Simulation summary

[ωB97M-V/SMD//B3LYP-D4] first intermediate in the aqueous cleavage of the Si-N bond of Si(NH2)3-NHSiH3 (a cluster model of silicon nitride) by two HF, 3 further explicit waters, etchant at 1 mol/L, its parts already together, associative path; at this point: adduct: Si-N Wiberg bond order (bond to the leaving group) = 0.74, intrinsic atomic orbital charge on the central Si = 1.77 e, intrinsic atomic orbital charge on the leaving N = -1.18 e, Si-F Wiberg bond order (new bond) = 0.47
[transition-state theory on rev-vdW-DF2//r2SCAN+rVV10] bare (111) face of copper, RuO4 adsorbed on a full inhibitor layer of acetylacetone (enol) (bound by Hacac → C5H7O2* + ½ H2; 2.7 per nm²), 1.48 nm² cell (remark: not checked against measurements; the inhibitors move aside, over an unknown barrier; with estimated vibrations): Arrhenius activation energy of molecular desorption (250 °C) = 2.94 eV, log10 of the rate constant of molecular desorption in s⁻¹ (150 °C) = -18.0, log10 of the rate constant of molecular desorption in s⁻¹ (250 °C) = -11.3, log10 of the rate constant of molecular desorption in s⁻¹ (350 °C) = -6.7
[r2SCAN+rVV10//rev-vdW-DF2] the reaction Ir(acac)* → Ir(CH3C(O)CC(CH3)O)* + H* on Ir(211), acac: acetylacetonate (remark: this method puts whole depositions too far uphill): reaction energy (each species adsorbed separately) = -0.42 eV
[DFT (r2SCAN)] junction of (110)-oriented bcc Ta with (111)-oriented fcc Rh, listed from the bottom up, matched at 9:11 surface cells, strained by up to 0.3%, each crystal's close-packed rows turned from the last one's by 5° (remark: this method missed its lab check; an idealized interface; it has moments that may be an artifact): work of adhesion (between the lower Ta and the upper Rh) = 5.59 J/m²
[B3LYP-D4/C-PCM] first intermediate in the aqueous cleavage of the Si-O bond of Si(OSiH3)(OH)2-OSiH3 (a cluster model of SiO2) by water (helped by HF), 3 further explicit waters, etchant at 1 mol/L, associative path; at this point: adduct: Si-O distance (bond to the leaving group) = 1.713 Å
[r2SCAN+rVV10] NH3 adsorbed on bare monoclinic HfO2(001), coverage 0.95 per nm², intact (remark: the surface is metastable, as it has a lower form): shortest bond from adsorbate N to surface Hf = 2.35 Å, shortest hydrogen bond (N-H···O, from the adsorbate's H to the acceptor) = 2.12 Å, largest change in N-H bond length on adsorption = 0.011 Å
[r2SCAN-D4//ωB97X-D3(BJ)] gas-phase dissociative electron attachment e⁻ + SiH3(hfac) → SiH3⁻ + hfac, hfac: hexafluoroacetylacetonato (remark: not checked against measurements): thermochemical threshold energy at 0 K = 2.59 eV
[ωB97M-V//ωB97X-D3(BJ)] gas-phase reaction C6F12O⁻ → CF3CF2C(O)C(CF3)2⁻ + F, parent molecule: perfluoro(2-methyl-3-pentanone) (remark: not checked against measurements): dissociation energy at 0 K = 1.93 eV
[HSE06-D3(BJ)//r2SCAN+rVV10 with a CCSD(T) cluster correction] Si(111), with one H on each top Si atom, etch step (*Si)SiHCl2 → *SiH + SiCl2(g) (SiCl2 leaving), 1.15 nm² cell (remark: r2SCAN+rVV10 missed its lab check on desorption): reaction energy (to the separated products) = 1.98 eV, desorption energy of the gaseous product = 0.36 eV
[PBEsol (partly with r2SCAN force constants) + T-matrix and Boltzmann transport] cubic BAs in F-43m, interstitial Cu, charge +1, no free-carrier scattering, 1e20 defects/cm³ (remark: the same calculation in r2SCAN missed its lab check on dopants that give free carriers): lattice thermal conductivity at 300 K (with only the defect's force-constant change, as if it had no mass) = 209 W/(m K)
[RPBE] clean c-TaN(100) substrate, distorted, after CO adsorption, coverage 0.65 per nm², intact (remark: the thin slab distorts; the surface is metastable, as it has a lower form; at best metastable, as a reacted form is lower in r2SCAN+rVV10; a bond of the surface opens): shortest bond from adsorbate C to surface N = 1.20 Å
[DFT (r2SCAN)] amorphous In-Ga-O with In:Ga = 1:2, In atom (with a share of the trapped electrons; neighbours O at 2.32, 2.33, 2.38, 2.43 and 2.61 Å; nearest metal In at 3.11 Å; 3.54 Å from the defect) at interstitial H (charge -1; as a hydroxyl; nearest metals Ga at 2.5 Å, In at 2.6 Å, Ga at 2.7 Å, In at 2.7 Å and In at 3.5 Å) (remark: such values missed their lab check, which had only other elements; a learned potential made the glass; metals trap two of the electrons, and in HSE06 such forms are almost never as stable as charge +1; includes a lasting rearrangement of the glass; the sign means little, as η is near 1): quadrupole coupling C_Q of ¹¹⁵In = -218 MHz, field-gradient asymmetry η = 0.92